Simulation summary

DFT (r2SCAN) gives the Σ3 (110) twist grain boundary in fcc Rh a shortest Rh-Rh distance of 2.52 Å.

RPBE//rev-vdW-DF2 predicts that the reaction Ir(CH2CHCH2)2* + O* → Ir(CH2CHCH2)(CH2CHCH)* + OH* on Ir(111) (remark: this method puts whole depositions too far uphill) has a reaction energy (each species adsorbed separately) of -0.05 eV.

r2SCAN ΔSCF on HSE06 geometries gives a C atom (bonded to 3 Si at 1.78 to 1.79 Å; 0.0 Å from the defect's centre; 0.9 Å into the 4H-SiC from the interface at the C face (000-1) of 4H-SiC) at a C dangling bond (backed by three Si) (charge -1; 0.9 Å into the 4H-SiC from the interface at the C face (000-1) of 4H-SiC) in a stack of SiO$_2$/4H-SiC (polar faces, model 4) (remark: atoms' shifts narrowly missed their lab check; one small model of the interface) a core-level C 1s binding-energy shift (relative to the same atom without the defect) of -2.35 eV.

r2SCAN+rVV10 gives a freestanding (112)-oriented tetragonal HfO$_2$ (P42/nmc) thin film with a thickness of 8 cation layers (top and bottom surfaces each with 1 × (3 O removed, 2 N put in their place) per 36 Å² in-plane cell, indices in the 3.6 × 3.6 × 5.2 Å basis) (remark: not checked against measurements) an energy of the crystal that it was cut from relative to the bulk monoclinic (P21/c) phase of 127.8 meV per cation.

LAK on r2SCAN geometries gives an O atom (bonded to 4 In at 2.15 to 2.36 Å) in a-InGaZnO (In:Ga:Zn = 4:2:3) (melt-quench model no. 5, without defects) (remark: such values missed their lab check; a learned potential made the glass) a quadrupole coupling C_Q of ¹⁷O of 2.47 MHz.

r2SCAN+rVV10 gives one Rh atom on free-standing monolayer 1H-MoTe2 with two Te vacancies, one in each face and as close as they can be (remark: not checked against measurements; a trap on the path costs more to leave; leaving the opening costs more) a barrier to pass through the sheet from where it lands of 0.18 eV.

HSE06 on r2SCAN+rVV10 geometries gives an unsupported 3-cation-layer (001) slab cleaved from ferroelectric o-ZrO$_2$ (Pca21) (c as polar axis, positive polar surface functionalized with OH⁻ and negative one with H⁺, areal density 1 per 27 Å² each) (remark: not checked against measurements) a surface energy (mean of both faces, relative to the crystal and free H2O at 0 K) of 1.16 J/m², an energy relative to the bulk monoclinic (P21/c) phase and free H2O at 0 K of 705.2 meV per cation and an energy of the crystal that it was cut from relative to the bulk monoclinic (P21/c) phase of 62.7 meV per cation.

LDA + Landauer transport gives the body-centred cubic Mo(110) / melt-quenched MoO$_2$ / body-centred cubic Mo(110) structure with a MoO$_2$ thickness near 14 Å (lowest-energy of 3 small samples, layers listed bottom to top, close-packed rows parallel) (remark: the same calculation in r2SCAN missed its lab check on sharp joins of pure metals; a learned potential made the glass; its magnetic state is unsure) a specific resistance of 12.2 fΩ m², a mean electron reflection probability of 93.6 % and a Landauer conductance per area of 0.07692 ×10¹⁵ S/m².

PBE0-D3(BJ)//ωB97X-D3(BJ) gives gaseous ReO3H (name: hydridotrioxorhenium) (remark: not checked against measurements) a vertical ionization energy of 12.33 eV, an adiabatic ionization energy (the cation is rearranged) of 9.78 eV, a vertical electron affinity of 1.42 eV, an adiabatic electron affinity of 1.71 eV and an anion vertical detachment energy of 2.17 eV.

r2SCAN on r2SCAN+rVV10 geometries predicts that an O atom (in a molecule with no bond to the surface; bonded to C and Si) of intact adsorbed SiPh(OMe)3 on a-SiO$_2$ functionalized with OH at 4.1 groups/nm² (coverage = 0.69/nm2) (remark: one small patch, and a learned potential made the glass; the surface is metastable, as it has a lower form) has a Bader charge of O (ground state) of -1.39 e, a Bader charge of O (with the core hole, counting its charge) of -0.78 e and an adsorbate's gain of Bader electrons with the core hole (which overstates the charge transfer) of 0.05.

rev-vdW-DF2 gives O-covered NbSi$_2$(10-12) surface with Si termination (atomic O adlayer) (slab area 1.53 × 10⁻¹⁴ cm² per cell) a work function (0.7 per nm²) of 4.93 eV and a mean Bader charge per adsorbate (0.7 per nm²) of -1.41 e.

DFT-PBEsol gives rock-salt GaN with 12.5% Ge substitution and 4.17% compensating cation vacancies (both per cation site) (fully relaxed, single Ga$_{40}$Ge$_6$N$_{48}$ SQS) (remark: the same calculation in r2SCAN+rVV10 missed its lab check) an energy relative to the wurtzite phase of 728.3 meV per formula unit.

HSE06 on r2SCAN geometries predicts that a Zn atom (neighbours O at 1.93, 2.06, 2.18 and 2.30 Å; H at 1.78 Å; nearest metal Zn at 2.82 Å; 1.78 Å from the defect) at an O vacancy holding one H (charge 0; as H on metal; the missing O was bonded to 1 Ga and 2 Zn; nearest metals Ga at 1.8 Å, Zn at 1.9 Å, Zn at 2.1 Å, Zn at 2.8 Å and Zn at 3.8 Å) in InGaZnO$_4$ in a low-density amorphous state at 5.24 g/cm³ (remark: not checked against measurements; a learned potential made the glass; it may ionize in a larger cell; the isotropic part lacks core polarization; this form is never the stable one in HSE06) has an isotropic ⁶⁷Zn hyperfine coupling of 53.2 MHz, a principal ⁶⁷Zn hyperfine value (smallest in size) of 50.7 MHz, a principal ⁶⁷Zn hyperfine value (middle in size) of 51.0 MHz and a principal ⁶⁷Zn hyperfine value (largest in size) of 57.8 MHz.

r2SCAN-D4//ωB97X-D3(BJ) predicts that gaseous Ta(NMe2)3 (name: tris(dimethylamido)tantalum) (remark: not checked against measurements) has a vertical ionization energy of 4.80 eV and an adiabatic ionization energy of 4.74 eV.

r2SCAN on HSE06 geometries gives O on N's site in BN (F-43m) (charge 0, spin 1/2, about Td symmetry, nucleus: B with 4 N at 1.56 to 1.58 Å, 2.49 Å from the atom with the most spin, mean of 12 alike) (remark: this charge is never the stable one; may not be the lowest state of this charge; not fully relaxed; the cell is far too small for this state) a quadrupole coupling eQVzz/h of ¹¹B of 0.28 MHz and a net spin on the atom (in its Voronoi cell) of 0.008 electrons.

HSE06-D3(BJ)//r2SCAN+rVV10 gives the reaction Hf(C2H5)2* + F* + Zn(C2H5)2(g) → Hf(C2H5)3* + ZnF(C2H5)(g) at a top Hf atom (originally bonded to already come out onto the surface, 6.3 Å from its site, and has 6 F) on fluorinated m-HfO$_2$(-111), F areal density 18.3 × 10¹⁴ cm⁻² (for a reconstructed variant of the surface, lateral cell area 1.31 nm²) (remark: not checked against measurements; the surface has many rebuilt forms, and lower ones may exist; the surface is metastable, as it has a lower form) a reaction energy of the ligand's uptake of 1.25 eV.